Computed values

With AM05, we obtain for K2Mo2O8Pb (space group R-3m) a calculated energy band gap of 3.30 eV.
With MACE-MPA-0 (machine-learned potential), we obtain for IrCu4Al5 (space group C2/m) a lowest Γ-point phonon frequency excluding acoustic modes (imaginary reported as negative) of 90.98 cm^-1.
With r2SCAN+D3(BJ), we obtain for C2H7N3O2 (space group P-1) an effective mass of electrons of 3.22 mₑ.
Calculations on C6H3F5O3Se (space group P-1) with optPBE-vdW yield a V/N of 11.5 Å3/atom.